Formula  Symmetry  Case  Theory  Theoretical smallest direct gap [eV]
ScGa2AlN4  P3m1  -1.5% biaxial strain in the (0001) plane  DD-RSH-CAM  4.191